1. orthorhombic In2TeS (Fmmm, orthorhombic): r2SCAN (remark: doubtful: the gap is so narrow that the bands may be inverted) electron effective mass 0.55 electron masses
2. trigonal In2GaAl5N8 (P3m1, trigonal): LAK electron effective mass 0.33 electron masses
3. Sr2HfTiO6 (Amm2), +0.75% biaxial strain in the (001) plane: vdW-DF-cx electron effective mass 1.87 electron masses
4. ScTlS2 (P63/mmc): LDA (remark: doubtful) electron effective mass 0.84 electron masses
5. PtPdSe2S2, atomically thin sheet: AM05 electron effective mass 0.56 electron masses
6. LiGaGe-type lithium zinc antimonide: PBE+D3 electron effective mass 0.13 electron masses
7. rock-salt CsF (Fm-3m), at 4 GPa: WC electron effective mass 0.57 electron masses
8. monoclinic Ga7AlN8 (Cm, monoclinic): PBEsol electron effective mass 0.19 electron masses